[r²SCAN] Eu1 In4 Ir1 (Cmcm): K_0 = 69 GPa